Calculated properties

formula	system	functional	clamped-ion elastic constant C33 [GPa]
Pca2₁ Hf<sub>0.25</sub>Zr<sub>0.75</sub>O<sub>2</sub> with 12.5% Sc on cation sites, compensated by vacancies on 3.12% of O sites	fully relaxed (zero stress), one Zr<sub>21</sub>Hf<sub>7</sub>Sc<sub>4</sub>O<sub>62</sub> SQS realization, single ferroelectric domain, Voigt axes 1 ∥ long lattice vector and 3 ∥ P counted from fluorite	r2SCAN+rVV10	438